r2SCAN predicts that SrSiF6 in R-3, no. 148 has a ρ_calc of 2.769 g/cm^3, an average nearest-neighbor distance of 1.781 angstrom, a lattice constant a of 5.797 angstrom, a lattice constant c of 14.20 angstrom and a ⟨dNN⟩ (Si site, 6-fold coordination) of 1.692 angstrom.

r2SCAN predicts that cobalt aluminum carbide (Co8Al3C) in P422, no. 89 has a ρ_calc of 6.930 g/cm^3, an average nearest-neighbor distance of 2.211 angstrom, a lattice constant a of 5.287 angstrom, a lattice constant c of 4.838 angstrom and a ⟨dNN⟩ (Co site, 12-fold coordination) of 2.572 angstrom.

r2SCAN gives HfHgCu4 in F-43m a ρ_calc of 12.45 g/cm^3, an average nearest-neighbor distance of 2.602 angstrom, a lattice constant a of 6.964 angstrom and a ⟨dNN⟩ (Hg site, 16-fold coordination) of 2.920 angstrom.

r2SCAN predicts that cadmium zinc telluride (Cd2Zn3Te5) in R3m, no. 160 has a ρ_calc of 5.640 g/cm^3, an average nearest-neighbor distance of 2.696 angstrom, a lattice constant a of 4.435 angstrom, a lattice constant c of 54.93 angstrom and a ⟨dNN⟩ (Te site, 4-fold coordination) of 2.728 angstrom.

r2SCAN gives Mg2CdZnTeSe3 in Pmm2 a ρ_calc of 4.444 g/cm^3, an average nearest-neighbor distance of 2.552 angstrom, a lattice constant a of 4.286 angstrom, a b-axis length of 8.522 angstrom, a lattice constant c of 6.045 angstrom and a mean interatomic distance between tellurium and its 4 nearest neighbouring atoms of 2.703 angstrom.

r2SCAN gives RuSbAs in Pmn21, no. 31 a ρ_calc of 8.607 g/cm^3, an average nearest-neighbor distance of 2.524 angstrom, a lattice constant a of 3.117 angstrom, a b-axis length of 5.703 angstrom, a lattice constant c of 6.463 angstrom and a ⟨dNN⟩ (Ru site, 6-fold coordination) of 2.567 angstrom. As measured, RuSbAs (loellingite, Pnnm) has a density of 8.45 g/cm³ (298 K).

r2SCAN predicts that Ta3NbAs4P4 in P1 has a ρ_calc of 8.567 g/cm^3, an average nearest-neighbor distance of 2.542 angstrom, a lattice constant a of 4.842 angstrom, a b-axis length of 6.684 angstrom, a lattice constant c of 7.015 angstrom and a mean interatomic distance between niobium and its 11 nearest neighbouring atoms of 2.802 angstrom.

HSE06 predicts that ZnSiP2 in Cm has a ρ_calc of 3.369 g/cm^3, an average nearest-neighbor distance of 2.259 angstrom, a lattice constant a of 12.48 angstrom, a b-axis length of 3.747 angstrom, a lattice constant c of 6.634 angstrom and a β (conventional cell) of 99.01 deg. When ZnSiP2 (I-42d) is measured, the density is 3.39 g/cm³ (X-ray).

r2SCAN predicts that vanadium bismuth telluride (VBiTe) in Pmn21, no. 31 (remark: not the ground state) has a ρ_calc of 8.114 g/cm^3, an average nearest-neighbor distance of 2.766 angstrom, a lattice constant a of 3.732 angstrom, a b-axis length of 6.029 angstrom, a lattice constant c of 7.050 angstrom and a ⟨dNN⟩ (V site, 6-fold coordination) of 2.817 angstrom.

r2SCAN predicts that Rh2CdZn3 in Cmmm has a ρ_calc of 9.863 g/cm^3, an average nearest-neighbor distance of 2.620 angstrom, a lattice constant a of 4.070 angstrom, a b-axis length of 12.15 angstrom, a lattice constant c of 3.502 angstrom and a ⟨dNN⟩ (Cd site, 14-fold coordination) of 2.873 angstrom.

r2SCAN gives silver yttrium indium iodide (Ag2YInI6) in R3, no. 146 a ρ_calc of 5.158 g/cm^3, an average nearest-neighbor distance of 3.083 angstrom, a lattice constant a of 7.803 angstrom, a lattice constant c of 21.63 angstrom and a mean interatomic distance between silver and its 6 nearest neighbouring atoms of 3.093 angstrom.

r2SCAN gives lutetium scandium boride (Lu3ScB8) in P6/mmm, no. 191 a ρ_calc of 8.366 g/cm^3, an average nearest-neighbor distance of 2.094 angstrom, a lattice constant a of 6.419 angstrom, a lattice constant c of 3.651 angstrom, a mean interatomic distance between scandium and its 12 nearest neighbouring atoms of 2.585 angstrom and a mean interatomic distance between lutetium and its 12 nearest neighbouring atoms of 2.606 angstrom.